Calculated properties

At the PBEsol+DMFT level, VPt2S6 (P-3m1) shows a largest lasting moment of a d shell in the paramagnet of 0.996 μB and a largest instantaneous moment of a d shell of 1.964 μB.

At the HISS+SOC level, the (100) surface of PbClI (P4/nmm) (9.5 Å film) shows an electron affinity of 4.30 eV.

According to HSE, Sn3Si3N8 (Pm) has an energy of mixing from Si3N4 and Sn3N4 in the P63/m structure of 132.7 meV/atom.

According to GGA-PBEsol, Pd substituting for Pt in BaPtSi3 (I4mm) (1 in 5) has a substitution energy of 0.59 eV.

According to MS1, the (001) HfTlS2Cl surface (P21/m) (thickness t = 8.4 Å) has a calculated smallest direct gap of 1.958 eV.

According to MACE-MPA-0 (machine-learned potential), Te substituting for As (site 2 of 2) in Ga7P3As4 (R3) (1 in 8) has a substitution energy of 0.16 eV.

At the r²SCAN level, a neutral vacancy on the Co sublattice (VCo) (site 2 of 3) in Co7RuSi8 (R3) (32-atom cell, chemical potentials of the pure elements) shows a formation energy of 1.19 eV.

According to r2SCAN0+SOC, MgMo3S4 (P-1) has a calculated widest gap near the Fermi level of 2.853 eV and a calculated gap between filled and empty levels of 2.853 eV.

At the DFT-LDA level, the (11-20) AlCr2C surface (R3m) (thickness t = 8.4 Å) shows a work function of 3.96 eV.

According to PET-OMat-S (machine-learned potential), substitutional Al on the Fe site (AlFe) in FeCu3Se4 (P-43m) (substitution level 1/4) has a substitution energy of -1.09 eV.

According to r²SCAN, a neutral F vacancy in CaMnF6 (P312) (24-atom cell) has a net spin moment of the cell of 10 μB and a largest spin moment on one atom of 3.329 μB.

At the r2SCAN+D3(BJ)-ATM level, Ca substituting for Mg in Mg2Ga (P63/mmc) (1 in 36) shows a density of states within about 0.4 eV of the Fermi level of 0.355 states/eV per atom.

According to PET-OMat-S (machine-learned potential), AlAg3Au4 (P4/mmm) has a bulk modulus of 110 GPa.

According to DFT-LDA, the (110) Al8Ru surface (I4/mmm) (thickness t = 11.9 Å) has a work function of 4.48 eV.

According to DFT-LDA, a sheet of Ge4S6TeSe has a density of states within about 0.4 eV of the Fermi level of 0.202 states/eV per atom.

According to r2SCAN+rVV10, MoWO6 (Pm) (remark: doubtful) has an electron effective mass of 0.82 electron masses.

According to r2SCAN+SOC, HfAs (Cmcm) has a calculated band gap of 0.00 eV.

According to PET-MAD-S 1.6 (machine-learned potential), In2Rb2PoTe (P-1) has a bulk modulus of 20 GPa.

At the GGA-PBEsol level, substitutional Si on the N site (SiN) (site 6 of 8) in ZnN6 (C2) (substitution level 1/48) shows a calculated gap between filled and empty levels of 0.749 eV.

According to HSE12s, Ni2Nb2GeSi (Pmc21) has a calculated band gap of 0.00 eV.

At the HSE level, K2GeSe3 (P-1) shows a lattice constant a of 6.913 Å, a lattice constant b of 7.543 Å and a lattice constant c of 8.729 Å.

According to DFT-LDA, ZrTiS2Se2 (P2/m) has a volume of 20.6 Å³ per atom.

At the r2SCAN+SOC level, the (100) InLa4Te3 surface (I4/mmm) (thickness t = 12.8 Å) (remark: doubtful: it includes the strain energy of another functional's geometry) shows a surface energy of 0.52 J/m².

At the r2SCAN+D3(BJ)-ATM level, substitutional Sb on the Bi site (Sb_Bi) (site 1 of 2) in V2Bi4O11 (P-1) (substitution level 1/8) shows a calculated widest gap near the Fermi level of 2.362 eV and a calculated gap between filled and empty levels of 2.362 eV.

According to HSE06+D3, an ultrathin sheet of Mo4S5Se2Te (Pm) (2-layer stack) has a calculated band gap of 1.58 eV.

At the r²SCAN level, the (100) CuMn4O8 surface (C2/m) (thickness t = 11.3 Å) shows a magnetic moment of 1.00 μB per atom.

According to r²SCAN, substitutional W on the Sr site (WSr) (5-fold site) in Sr5O4 (I4/m) (substitution level 1/20) has a calculated gap between filled and empty levels of 0.000 eV.

According to mTASK, Pt2SnHfSe8 (P-1) has a density of states within about 0.4 eV of the Fermi level of 0.139 states/eV per atom.

At the MS-PBEl level, Ti3VGeSi7 (P2) shows a density of states within about 0.4 eV of the Fermi level of 0.326 states/eV per atom.

At the PBEsol+D3(BJ) level, AuI (C2/m) (remark: doubtful) shows a hole mass (harmonic mean over directions) of 0.245 m_e.

At the HSE level, a neutral vacancy on the As sublattice (VAs) in AgCs2As (Cmcm) (32-atom cell, chemical potentials of the pure elements) (remark: doubtful: it includes the strain energy of another functional's geometry) shows a formation energy of 3.26 eV.

According to OFR2, Sc4Te5Se (C2) has a hole mass (harmonic mean over directions) of 0.221 m_e.